r2SCAN+U predicts that monoclinic Ti2Cr2La2CaO12 (C2) has a mean atoms-in-molecules (AIM) charge on Ca of 1.61 e, a mean atoms-in-molecules (AIM) charge on La of 2.18 e, a mean atoms-in-molecules (AIM) charge on Cr of 2.10 e, a mean atoms-in-molecules (AIM) charge on Ti of 2.37 e and a mean atoms-in-molecules (AIM) charge on O of -1.24 e.
r2SCAN gives tetragonal Pd3Cr (I4/mmm) a largest on-site spin moment (sphere-integrated) of 3.35 Bohr magnetons.
r2SCAN predicts that rhombohedral Ag6Zr2Sc (R-3m) has an orbital-resolved DOS at EF for Sc 3d (eV⁻¹ per Sc atom) of 1.73, an orbital-resolved DOS at EF for Zr 4d (eV⁻¹ per Zr atom) of 1.48 and an orbital-resolved DOS at EF for Ag 4d (eV⁻¹ per Ag atom) of 0.061.
r2SCAN gives tetragonal Rh4MnSr2Sb3 (P-4m2) a modulus of the Mn atomic spin moment with SO coupling of 3.95 Bohr magnetons.
r2SCAN gives hexagonal CuPdSr2As2 (P-6m2) a G of 37.8 GPa, a Young's modulus (Y) of 95.5 GPa, a Poisson's ratio of 0.26, a ρ of 5.94 g/cm^3, a bulk modulus of 64.8 GPa and a universal elastic anisotropy index of 0.25.
HSE06 gives cubic EuTlFr2F6 (Fm-3m) a theoretical bandgap of 3.15 eV.
r2SCAN+rVV10 gives monoclinic PuBr2Cl6 (C2/c) an average electron effective mass of 39.00 m0.
r2SCAN+rVV10 gives orthorhombic Pu2Cs3Br7 (Cmmm) a magnetic moment per atom of 1.00 μ_B/atom.
r2SCAN predicts that cubic AlIrFeNb (F-43m) has a volume-normalized absorption cross section of a small nanosphere in water (400–700 nm) of 8.2 μm²/μm³ and a volume-normalized absorption cross section of a small nanosphere in water (700–1350 nm) of 4.2 μm²/μm³.
r2SCAN+U gives SrVSi2O6 (C2/c) a nearest-neighbour Si–O distance of 1.59 angstrom, a nearest-neighbour V–O distance of 2.15 angstrom and a nearest-neighbour Sr–O distance of 2.50 angstrom.
r2SCAN predicts that tetragonal Zn2YGdAs2O2 (P4mm) has a largest on-site spin moment (sphere-integrated) of 6.85 Bohr magnetons.
r2SCAN predicts that orthorhombic LuTeO3Br (Pnma) has an average volume per atom of 19.6 Å3/atom.
r2SCAN+rVV10 predicts that tetragonal PdCs2Br2F4 (I4/mmm) has an average volume per atom of 22.7 Å3/atom.
r2SCAN predicts that CeAcSbO2 (I4mm) has a relative change in magnetic moment per unit volumetric strain, (dM/M)/(dV/V) of 2.58 and a bulk modulus of 54.7 GPa.
r2SCAN gives Fe4NiPt (Pmmm) a mean atoms-in-molecules (AIM) charge on Fe of 0.32 e, a mean atoms-in-molecules (AIM) charge on Ni of -0.38 e and a mean atoms-in-molecules (AIM) charge on Pt of -0.91 e.
r2SCAN predicts that tetragonal ZnEu2O2BrCl (I4mm) has a magnetic moment per atom of 2.00 μ_B/atom.
r2SCAN+U gives trigonal CrSrLiF6 (P312) a nearest-neighbour Cr–F distance of 1.91 angstrom, a nearest-neighbour Li–F distance of 2.02 angstrom and a nearest-neighbour Sr–F distance of 2.43 angstrom.
r2SCAN+U predicts that MnP3O9 (Cc) has a hull distance of 23 meV/atom and a ρ of 2.68 g/cm^3.
r2SCAN predicts that ZnIn3Sn (P21/c) has a 3d-projected electron count per Zn site in the occupied bands of 10, a mean energy of the filled zinc 3d states measured from the Fermi level of -7.78 eV, a 5s-projected electron count per In site in the occupied bands of 1.4, a mean energy of the filled indium 5s states measured from the Fermi level of -4.89 eV, a 5p-projected electron count per In site in the occupied bands of 1.9 and a mean energy of the filled indium 5p states measured from the Fermi level of -3.56 eV.
r2SCAN+rVV10 shifted to the HSE06 gap gives P2N7H12Br (P-1) a refractive index extrapolated to infinite wavelength of 1.66, an ε∞ of 2.76, an optical constant n at 589 nm of 1.68, a birefringence Δn at long wavelengths of 0.060, an optical anisotropy Δn (589 nm) of 0.062 and an Abbe value of 52.
r2SCAN gives orthorhombic ordered In0.25Ga0.5Al0.25 (Pmmm) a DOS(EF) of 0.38 per eV per atom.
r2SCAN+U gives monoclinic MnOF2 (P21/c) an EFG Vzz (Mn) of 5.87 ×10²¹ V/m², a Mn-site field-gradient asymmetry parameter of 0.38, a Mn NQCC (absolute value) of 46.8 MHz, a highest Mn NQR frequency of 13.7 MHz, an EFG Vzz (O) of 18.1 ×10²¹ V/m² and an O-site field-gradient asymmetry parameter of 0.35.
r2SCAN gives monoclinic Sc6Ge2AsS3 (C2/m) an elastic modulus c44 of 78.4 GPa, an elastic modulus c55 of 53.8 GPa, an elastic modulus c66 of 53.0 GPa, an elastic modulus c15 of 11.6 GPa, an elastic modulus c25 of -5.6 GPa and an elastic modulus c35 of -6.5 GPa.
r2SCAN gives monoclinic DyTmO4H2 (Pm) a conduction-band density-of-states effective mass of 0.46 m0, an effective density of states in the conduction band at 300 K of 7.9e+18 cm^-3, an energy offset of the second conduction band from the first of 0.56 eV, an effective hole mass of 1.6 m0, a m*_DOS,h of 2.4 m0 and a NV (300 K) of 9.1e+19 cm^-3.